flat-constrained layered hexagonal AlN with 2.08% P substitution on the anion sublattice, σ = 0, Al₄₈PN₄₇ supercell | r²SCAN+rVV10 | Bader charge of Al (average): 2.52 e | Bader charge of N (average): -2.53 e | Bader charge of P (average): -2.45 e
gas-phase dissociation Zr(OMe)4(NCMe) → Zr(OMe)4 + MeCN, NCMe: acetonitrile | ωB97M-V//ωB97X-D3(BJ) (remark: not checked against measurements) | D_0: 0.28 eV